Computed values

Formula & Symmetry & System & Method & Remark & Result \\
\hline
trigonal SnVAsO$_{6}$ & P312, #149 & - & DFT (PBEsol) & not the ground state & lowest Γ-point phonon frequency excluding acoustic modes (imaginary reported as negative) 166.1 cm-1 \\
tetragonal NaH$_{2}$N & P-42$_{1}$m, #113 & ε$_{biax}$ = -1% in the (001) plane & PBEsol+D3(BJ) & - & lowest Γ-point phonon frequency excluding acoustic modes (imaginary reported as negative) 160.9 cm-1 \\
rhombohedral Pb$_{4}$CdSTe$_{4}$ & R-3m, #166 & +1.6% biaxial (0001) strain at constant perpendicular cell length & DFT (r2SCAN) & - & lowest Γ-point phonon frequency excluding acoustic modes (imaginary reported as negative) -25.67 cm-1 \\
tetragonal Ca$_{2}$La$_{4}$Sn$_{2}$AsN & I4/mmm, #139 & - & DFT (PBEsol) & - & lowest Γ-point phonon frequency excluding acoustic modes (imaginary reported as negative) -31.28 cm-1 \\
cubic Sr$_{3}$MgO & Pm-3m, #221 & - & SevenNet-l3i5 (machine-learned potential) & - & lowest Γ-point phonon frequency excluding acoustic modes (imaginary reported as negative) 81.92 cm-1 \\
K2LaTlI6 & R3 & - & DFT (PBEsol) & - & lowest Γ-point phonon frequency excluding acoustic modes (imaginary reported as negative) 24.12 cm-1; ε$_{∞}$ (isotropic average) 3.840; n$_{avg}$ (long-wavelength limit, mean over directions) 1.960; optical birefringence (extraordinary minus ordinary) 0.004 \\
ZnPt2Si2 & C2/m & - & DFT (r2SCAN) & - & lowest Γ-point phonon frequency excluding acoustic modes (imaginary reported as negative) 64.89 cm-1 \\
TiNb2Mo3 & Cmm2 & +3.6% biaxial strain in the (100) plane & MACE-MPA-0 (machine-learned potential) & - & lowest Γ-point phonon frequency excluding acoustic modes (imaginary reported as negative) 51.52 cm-1 \\
Pb2Zn2STe3 & Pm & - & DFT (r2SCAN) & - & lowest Γ-point phonon frequency excluding acoustic modes (imaginary reported as negative) 32.28 cm-1 \\
CuAlBr4 & I-4 & - & DFT (PBEsol) & - & lowest Γ-point phonon frequency excluding acoustic modes (imaginary reported as negative) 42.91 cm-1; ε$_{∞}$ (isotropic average) 3.681; n$_{avg}$ (long-wavelength limit, mean over directions) 1.919; optical birefringence (extraordinary minus ordinary) 0.053 \\
trigonal Ti$_{6}$O & P-31m, #162 & ε$_{biax}$ = +1% in the (11-20) plane & DFT (PBEsol) & - & lowest Γ-point phonon frequency excluding acoustic modes (imaginary reported as negative) 140.9 cm-1 \\
trigonal ordered SnS$_{0.5}$Se$_{0.5}$Te & P3m1, #156 & - & HSE06+D3(BJ) & - & lowest Γ-point phonon frequency excluding acoustic modes (imaginary reported as negative) 30.65 cm-1 \\
orthorhombic BaAgO$_{2}$ & Cmmm, #65 & - & MACE-MPA-0 (machine-learned potential) & - & lowest Γ-point phonon frequency excluding acoustic modes (imaginary reported as negative) 31.74 cm-1 \\
cubic MgScAgNi & F-43m, #216 & - & PET-OMat-S (machine-learned potential) & - & lowest Γ-point phonon frequency excluding acoustic modes (imaginary reported as negative) 84.26 cm-1 \\
Ti2Rh & Fd-3m & - & DFT (r2SCAN) & - & lowest Γ-point phonon frequency excluding acoustic modes (imaginary reported as negative) -163.9 cm-1 \\
TiSi2-type titanium digermanide & - & ε$_{biax}$ = +1% in the (100) plane & DFT (r2SCAN) & - & lowest Γ-point phonon frequency excluding acoustic modes (imaginary reported as negative) 96.74 cm-1 \\
Cu2InMnSe4 & I-42m, no. 121 & - & PET-OMat-S (machine-learned potential) & - & lowest Γ-point phonon frequency excluding acoustic modes (imaginary reported as negative) 59.84 cm-1 \\
LiBa4AgC2O10 & I-42m & - & DFT (PBEsol) & - & lowest Γ-point phonon frequency excluding acoustic modes (imaginary reported as negative) 36.63 cm-1; ε$_{∞}$ (isotropic average) 3.962; n$_{avg}$ (long-wavelength limit, mean over directions) 1.990; optical birefringence (extraordinary minus ordinary) -0.095 \\
CdZn3Se4 & R3m & - & PET-OMAD-S (machine-learned potential) & - & lowest Γ-point phonon frequency excluding acoustic modes (imaginary reported as negative) 33.78 cm-1 \\
Lu2O2Te & P-3m1 & +1% biaxial strain in the (10-10) plane & hybrid DFT (HSE06) & - & lowest Γ-point phonon frequency excluding acoustic modes (imaginary reported as negative) 96.54 cm-1 \\
ZnTlAlS4 & I-4 & - & DFT (r2SCAN) & - & lowest Γ-point phonon frequency excluding acoustic modes (imaginary reported as negative) 75.27 cm-1; mean κ$_{lat}$ (T = 300 K) 6.979 W/(m·K); κ$_{L}$ perpendicular to c at 300 K 7.041 W/(m·K); c-axis lattice thermal conductivity at 300 K 6.855 W/(m·K); directionally averaged lattice thermal conductivity at 300 K without isotope scattering 7.124 W/(m·K) \\
tetragonal KSr$_{2}$Nb$_{3}$O$_{10}$ & P4/mmm, #123 & - & SevenNet-l3i5 (machine-learned potential) & - & lowest Γ-point phonon frequency excluding acoustic modes (imaginary reported as negative) -63.87 cm-1 \\
trigonal In$_{2}$AlP$_{2}$As & P3m1, #156 & - & PET-MAD-S 1.6 (machine-learned potential) & - & lowest Γ-point phonon frequency excluding acoustic modes (imaginary reported as negative) 50.44 cm-1; mean κ$_{lat}$ (T = 300 K) 32.88 W/(m·K); κ$_{L}$ perpendicular to c at 300 K 36.48 W/(m·K); c-axis lattice thermal conductivity at 300 K 25.68 W/(m·K); directionally averaged lattice thermal conductivity at 300 K without isotope scattering 32.97 W/(m·K) \\
hexagonal YZrIn & P6$_{3}$/mmc, #194 & - & hybrid DFT (HSE06) & - & lowest Γ-point phonon frequency excluding acoustic modes (imaginary reported as negative) -161.4 cm-1 \\
SrCaSb2O4Cl2 & Amm2 & - & MACE-MPA-0+D3(BJ) (machine-learned potential) & - & lowest Γ-point phonon frequency excluding acoustic modes (imaginary reported as negative) 72.86 cm-1 \\
ZrRhAg2 & I4/mmm & - & hybrid DFT (HSE06) & - & lowest Γ-point phonon frequency excluding acoustic modes (imaginary reported as negative) 108.6 cm-1 \\
MgSnO3 & Pnma & - & hybrid DFT (HSE06) & - & lowest Γ-point phonon frequency excluding acoustic modes (imaginary reported as negative) -140.2 cm-1 \\
tetragonal CGe$_{2}$Si$_{5}$ & I-42m, #121 & [110]–[001] shear strain: +1.5% & PET-OMat-S+D3(BJ) (machine-learned potential) & - & lowest Γ-point phonon frequency excluding acoustic modes (imaginary reported as negative) 139.7 cm-1 \\
Al4N3P & P3m1 & on the lattice of Ga4N3P & DFT (PBEsol) & - & lowest Γ-point phonon frequency excluding acoustic modes (imaginary reported as negative) 105.6 cm-1 \\
Hg3GeS4 & P1 & - & r2SCAN+D3(BJ) & - & lowest Γ-point phonon frequency excluding acoustic modes (imaginary reported as negative) 29.85 cm-1; ε$_{∞}$ (isotropic average) 8.627; n$_{avg}$ (long-wavelength limit, mean over directions) 2.937 \\
MnZnSi & P4/nmm & - & SevenNet-0 (machine-learned potential) & not the ground state & lowest Γ-point phonon frequency excluding acoustic modes (imaginary reported as negative) 61.58 cm-1 \\
tetragonal CsNaHgS$_{2}$ & I-4m2, #119 & - & DFT (r2SCAN) & - & lowest Γ-point phonon frequency excluding acoustic modes (imaginary reported as negative) 41.17 cm-1 \\